{"compound": "[Ru(C7H4O3)(H2O)4]⁺(aq)", "system": "octahedral, doublet, ligand bound by 1 carboxyl O and 1 phenolic O; ligand, in any protonation state: salicylate", "method": "ωB97M-V/SMD//B3LYP-D4 with no outer waters", "Wiberg bond order from Ru to the ligand's phenolic O": 0.66, "Wiberg bond order of the Ru–O(carboxyl) bond": 0.49, "Ru–Ow Wiberg bond index (min)": 0.28, "highest WBI among the Ru–H2O bonds": 0.34}